Na3MoN3 (space group C2/m)
functional: r2SCAN meta-GGA
enthalpy of formation: -0.5 eV atom⁻¹